Calculated properties

At the BEEF-vdW level, the (100) surface of PbSbO2I in Cmcm (5.7 Å film) shows an ionization energy of 6.43 eV.

According to MS-B86bl, a neutral vacant Ni site (next to 5 Au, 3 In and 3 Ni) in PdNi<sub>3</sub>Au<sub>3</sub>In<sub>3</sub> in P3m1 (relative to the pure elements, supercell of 30 atoms) (remark: doubtful: it includes the strain energy of another functional's geometry) has a defect formation energy of 0.54 eV.

According to HSE12s, HfNbInC(11-20) in P-3m1 (slab thickness = 8.1 Å) has a calculated band gap of 0.00 eV.

According to HISS, Cl substituting for N in wurtzite GaN in P63mc (12.5% Cl) has a calculated widest gap near the Fermi level of 1.544 eV and a calculated gap between filled and empty levels of 1.066 eV. When undoped GaN (wurtzite, P63mc) is measured, the band gap is 3.5 eV (300 K).

At the WC level, RhGe in Pnma shows a density of states within about 0.2 eV of the Fermi level of 0.482 states/eV per atom.

At the PBEsol level, Zr2TiRh3 in Immm shows an energy of formation of -0.81 eV/atom.

At the PBEsol+DMFT level, Fe<sub>2</sub>Co<sub>7</sub>Si<sub>3</sub> in Immm shows a largest lasting moment of a d shell in the paramagnet of 2.481 μB and a largest instantaneous moment of a d shell of 2.701 μB.

According to r2SCAN, Pb substituting for Sc (site 2 of 3) in Sc5GaN6 in C2/m (1 in 15) has a substitution energy of 7.74 eV.

At the HSE06 level, a neutral Ca vacancy (site 2 of 2) in Ca2HfTaN4 in P2/m (32-atom cell) shows a density of states within about 0.4 eV of the Fermi level of 0.124 states/eV per atom.

According to PBE0, HgZn4STe4 in Cm has a calculated widest gap near the Fermi level of 2.201 eV and a calculated gap between filled and empty levels of 2.201 eV.

According to HSE06, Co<sub>3</sub>Ni(111) in Pm-3m (slab thickness = 4.0 Å) (remark: doubtful: the cells may be in different spin or electronic states, so their differences needn't come from the stated change) has a net moment of 1.72 μB/atom.

At the rev-vdW-DF2 level, Sb<sub>2</sub>SSe<sub>2</sub> in R-3m shows a bulk modulus of 39 GPa.